First-principles data

* Ce1 O6 Sr1 Ti2 [#121]: r2SCAN+U formation energy -3.50 eV/atom